First-principles data

Calculations on Ag1 Ge2 Pd1 Sr1 (I-4m2) with r2SCAN yield a DOS near E_F (about ±0.2 eV) of 0.439 states/eV per atom, an orientationally averaged unscreened plasma frequency of 5.367 eV, a bare in-plane plasma frequency ω_p,ab of 4.795 eV, an unscreened plasma frequency along c of 6.356 eV, a direction-averaged ρλ of 13.27 10⁻¹⁶ Ω m² and a ρλ perpendicular to the c-axis of 15.37 10⁻¹⁶ Ω m². With PBEsol, we obtain for ordered In0.25Ga0.25Al0.5P (P-42m) (uniaxial strain ∥ [001]: +0.8%) a calculated lowest direct band-gap energy E_dir of 1.480 eV.